Calculated properties

Within optB88-vdW//rev-vdW-DF2, C2H4 adsorbed on Al/Sc-terminated Al3Sc(111) precovered with 13.8 N per nm² (1.16 nm² cell) (remark: the same calculation in rev-vdW-DF2 missed its lab check on clean surfaces; the surface itself rearranges; the layer rearranges into a lower form than its reference; the layer is metastable) is found to have an adsorption energy (negative if bound) of -1.58 eV and a change in adsorption energy from the clean surface (positive if weaker) of -0.62 eV.
Hf–O bond cleavage by F⁻ in the hafnium silicate cluster model Hf(OH)3-OSi(OH)3 in aqueous solution (3 further explicit waters, etchant at 1 mol/L, a path on which the metal first binds the new group) was studied in r2SCAN-D4/SMD//B3LYP-D4 (remark: this method missed its lab check; includes the metal's uptake of water; the metal may hold too few waters; forms with a further bridge, which can be much lower, were left out), where its Gibbs energy of the product complex relative to the separated reactants (25 °C) equals -54.9 kJ/mol.
Cu in an interstitial position next to C incorporated on the Si sublattice (Cu_{i}–C_{Si}) in α-quartz SiO2 in P3_221, No. 154 (charge +1, C2 symmetry, local vibrational mode: the 3rd highest of 4, in a phonon gap) was studied in r²SCAN (remark: the structure may be metastable in r2SCAN), where its share of the mode's kinetic energy (on an O 1.43 Å from the defect's C) equals 0.18, its share of the mode's kinetic energy (on an O 1.44 Å from the defect's C) equals 0.18, its share of the mode's kinetic energy (on the defect's C) equals 0.14, its share of the mode's kinetic energy (on an O 1.36 Å from the defect's C, the higher in share of 2 such) equals 0.14 and its share of the mode's kinetic energy (on an O 1.36 Å from the defect's C, the lower in share of 2 such) equals 0.13.
The etch step *ReF3 + *F → ReF4(g) (the Re is an adatom, and takes F from the terrace) on (0001) surface of rhenium carrying 1.0 F per nm² on the terrace (1.05 nm² cell) was studied in r2SCAN+rVV10 (remark: the open-shell product is less sure), where its zero-point correction to the reaction energy (to the separated products) equals -0.01 eV.
Within r2SCAN ΔSCF, O in an interstitial position next to a substitutional Zn dopant (O_{i}–Zn_{Si}) in diamond cubic Si (charge 0, atom: O with 2 Si at 1.73 Å and 1 Zn at 2.05 Å, part of the defect) (remark: such values missed their lab check; one k-point can split like atoms by about 0.3 eV) is found to have a core-level O 1s binding-energy shift (relative to interstitial O at charge 0) of 0.68 eV, an initial-state part of the O 1s shift (relative to interstitial O at charge 0) of 1.13 eV and a final-state (screening) part of the O 1s shift (relative to interstitial O at charge 0) of -0.45 eV.
Within RPBE//rev-vdW-DF2, the reaction Ti(N(CH3)2)* + H* → Ti* + HN(CH3)2* on Al-terminated γ-TiAl(110) (remark: the saddle is only one stage's, and another may be higher; DFT didn't follow the whole path) is found to have an activation barrier from the separately adsorbed reactants of 1.15 eV.
The reaction B2H6(g) → BH3* + BH3(g) (dissociative adsorption) at the two atoms of one dimer (bare Ge and bare Ge) on otherwise H-covered Ge(001)-2×1, strained by −3.0% in its plane (2.41 nm² cell) was studied in HSE06-D3(BJ)//r2SCAN+rVV10 (remark: not checked against measurements), where its adsorption energy before reaction (negative if bound) equals -0.41 eV, its reaction energy (from the separated reactants to the separated products) equals 1.06 eV and its reaction energy (from the separated reactants to the separated products, at the best site found) equals 0.67 eV.
Within r²SCAN, a N vacancy next to C incorporated on the N sublattice (V_{N}–C_{N}) in beta-Si3N4 (charge 0, Cs symmetry, local vibrational mode: the only one, mainly a stretch of Si-C) is found to have an isotope shift of the harmonic wavenumber (¹³C in place of ¹²C at the defect's C) of -34.3 cm-1 and an isotope shift of the harmonic wavenumber (³⁰Si in place of ²⁸Si at a Si 1.68 Å from the defect's C) of -7.2 cm-1.
the reaction Ru(PF3)* → Ru* + PF3* on Ru(0001) was studied in harmonic transition-state theory on optB88-vdW//rev-vdW-DF2 (remark: the same calculation in rev-vdW-DF2 missed its lab check on barriers; a bond is so stretched that an adsorbate may be little more than its pieces; a ligand is bound by another atom than usual), where its log10 of the forward rate constant in s⁻¹ (200 °C) equals 7.9, its log10 of the forward rate constant in s⁻¹ (300 °C) equals 8.8 and its log10 of the forward rate constant in s⁻¹ (400 °C) equals 9.4.
Within PBE0-D3(BJ), the gas-phase reaction ZnHCl → Zn + HCl is found to have a magnitude of the transition state's imaginary frequency of 1021 cm-1, a Zn-H distance in the transition state (breaking bond) of 1.583 Å, a Zn-Cl distance in the transition state (breaking bond) of 2.410 Å and a Cl-H distance in the transition state (forming bond) of 1.947 Å.
Within HSE, O incorporated on the C sublattice next to O incorporated on the C sublattice (O_{C}–O_{C}) in 4H-SiC (4H polytype, charge -1, spin 1/2, on the hexagonal site of C and the hexagonal site of C, about C1 symmetry, nucleus: Si with 1 O at 1.67 Å, 2 C at 1.87 to 1.88 Å and 1 Si at 2.35 Å, 2.92 Å from the atom with the most spin) (remark: the isotropic part lacks core polarization) is found to have a principal ²⁹Si hyperfine value (smallest in size) of -28.0 MHz, a principal ²⁹Si hyperfine value (middle in size) of -29.1 MHz and a principal ²⁹Si hyperfine value (largest in size) of -44.3 MHz.
Within r²SCAN, an In atom (neighbours O at 2.11, 2.11, 2.12 and 2.13 Å; H at 1.89 Å; nearest metal Zn at 3.09 Å; 1.89 Å from the defect) at an O vacancy holding one H (charge 0; as H on metal; the missing O was bonded to 2 In and 1 Ga; nearest metals Ga at 1.7 Å, In at 1.9 Å, Ga at 3.3 Å, In at 3.4 Å and Zn at 3.7 Å) in a-InGaZnO4 at a low density of 4.75 g/cm³ (remark: not checked against measurements; a learned potential made the glass; this method's Ga and In couplings were 30 to 70% too small in two measured radicals; the isotropic part lacks core polarization; this form is never the stable one in HSE06) is found to have an isotropic ¹¹⁵In hyperfine coupling of 112 MHz, a principal ¹¹⁵In hyperfine value (smallest in size) of 108 MHz, a principal ¹¹⁵In hyperfine value (middle in size) of 108 MHz and a principal ¹¹⁵In hyperfine value (largest in size) of 121 MHz.
the first transition state in the aqueous cleavage of the Si-Si bond of Si(GeH3)2(OH)-SiH3 (a cluster model of SiGe) by OH⁻ (3 further explicit waters, etchant at 1 mol/L, associative path; at this point: Si-O forms) was studied in B3LYP-D4/C-PCM, where its Si-Si distance (bond to the leaving group) equals 2.343 Å, its magnitude of the imaginary frequency equals 50 cm-1, its Si-O distance (forming bond) equals 2.622 Å and its angle between the forming bond and the bond to the leaving group equals 74 degrees.
Within r2SCAN on r2SCAN+rVV10 geometries, a surface Co atom (bonded to 9 Co, and to O of the adsorbate; 0.1 Å above the adsorbate-free surface's top heavy atom; one of 5 alike) beside the adsorbed product of the step MoO2Cl2 → MoOCl2* + O* on bare (0001)-oriented cobalt surface (coverage 1.19 per nm²) (remark: the product may have lower forms) is found to have a Bader charge of Co (ground state) of 0.26 e, a Bader charge of Co (with the core hole, counting its charge) of 0.10 e, a local spin moment of Co (ground state) of 1.88 μB, a local spin moment of Co (with the core hole) of 0.56 μB and a range of the initial-state Co 2p3/2 shifts over the like atoms (highest less lowest) of 0.22 eV.
Within HSE, bismuth replacing aluminum in α-Al2O3 is found to have a highest stable charge of 2 e and a lowest stable charge of -2 e.
One impact of a neutral 15 eV Ar atom on pristine (-111) facet of m-HfO2 (incident along the normal, aimed at a point 0.1 Å from the middle of the widest gap between the top atoms, on a line that passes 0.30 Å from O 2.0 Å below the top and 1.78 Å from Hf 1.5 Å below the top, slab at 0 K, depths below the host's highest atom, negative above it) was studied in r2SCAN molecular dynamics (remark: one trajectory, not a mean), where its kinetic energy of the slab (at 50.9 fs) equals 2.42 eV, its kinetic energy of the slab (at 69.4 fs) equals 3.59 eV, its kinetic energy of the slab (at 82 fs) equals 2.53 eV, its kinetic energy of the slab (at 93.4 fs) equals 2.29 eV, its kinetic energy of the slab (at 104.3 fs) equals 2.23 eV and its kinetic energy of the slab (at 115.1 fs) equals 2.88 eV.